{"compound": "GePtS", "space_group": "Pca2₁, no. 29", "method": "GW (G₀W₀@r2SCAN)", "calculated band gap including spin-orbit coupling [eV]": 1.29}
{"compound": "rhombohedral perovskite AlLaO₃", "system": "oxygen divacancy", "method": "HSE06 hybrid DFT", "metastable ε(4+/3+) − E_v [eV]": 3.50, "metastable E_c − ε(4+/3+) [eV]": 1.96, "metastable ε(3+/2+) − E_v [eV]": 3.30, "metastable E_c − ε(3+/2+) [eV]": 2.17}
{"compound": "F₂NpO₄P", "space_group": "Pmmn, no. 59", "method": "r2SCAN+rVV10", "calculated band gap including spin-orbit coupling [eV]": 0.79}
{"compound": "Al–Si–La–O glass (25.9 at.% Al, 6.6 at.% Si, 6.2 at.% La and 61.3 at.% O)", "method": "r2SCAN+U with HSE06's shift", "remark": "a learned potential made the glass", "calculated E_g (Tauc) [eV]": 6.159, "n (λ = 633 nm)": 1.717}
{"compound": "BaRhPtIn2", "space_group": "P4/nmm", "method": "r2SCAN meta-GGA", "barium electric field gradient (V_zz) [×10²¹ V/m²]": -0.20, "Ba quadrupolar coupling magnitude [MHz]": 1.15, "highest NQR transition frequency for Ba [MHz]": 0.577}
{"compound": "IrMo₂Rh₉", "space_group": "P1̄, no. 2", "system": "193Ir Mössbauer resonance", "method": "r2SCAN meta-GGA", "Ir quadrupole splitting [mm/s]": 0.38, "iridium electric field gradient (V_zz) [×10²¹ V/m²]": 2.47, "Ir-site field-gradient asymmetry parameter": 0.19}
{"compound": "O₈PdS₂", "space_group": "C2/m, no. 12", "system": "mobile holes (h⁺)", "method": "HSE06 with spin–orbit coupling", "remark": "The holes are so heavy that they may hop rather than move in bands, which the calculation assumes", "S at carrier concentration 1e+18 cm⁻³ and T = 300 K [μV/K]": 748, "S at carrier concentration 1e+19 cm⁻³ and T = 300 K [μV/K]": 550, "S at carrier concentration 1e+20 cm⁻³ and T = 300 K [μV/K]": 354, "S at carrier concentration 1e+21 cm⁻³ and T = 300 K [μV/K]": 174}
{"compound": "BaGa₂Sr₂", "space_group": "Cmc2₁, no. 36", "method": "r2SCAN+rVV10", "net magnetic moment μ [μ_B/atom]": 0.0}
{"compound": "AgIrSc₃", "space_group": "Cmcm, no. 63", "system": "193Ir Mössbauer resonance", "method": "r2SCAN meta-GGA", "Ir quadrupole splitting [mm/s]": -0.83, "iridium electric field gradient (V_zz) [×10²¹ V/m²]": -5.39, "Ir-site field-gradient asymmetry parameter": 0.06}
{"compound": "Fe₈SnTi₃", "space_group": "R3m, no. 160", "method": "r2SCAN with spin–orbit coupling", "orbital magnetic moment of tin with spins along c [μB]": 0.006, "m_orb(Sn) for M ∥ a [μB]": 0.008}
{"compound": "Al₂CNNb₄", "space_group": "P3̄m1, no. 164", "method": "r2SCAN meta-GGA", "lowest plasmon excitation energy [eV]": 18.80, "width of the hyperbolic frequency range [eV]": 0.00}
{"compound": "CIrPtY₂", "space_group": "P4/mmm, no. 123", "system": "193Ir Mössbauer resonance", "method": "r2SCAN meta-GGA", "Ir quadrupole splitting [mm/s]": -12.05, "iridium electric field gradient (V_zz) [×10²¹ V/m²]": -78.2, "Ir-site field-gradient asymmetry parameter": 0.00}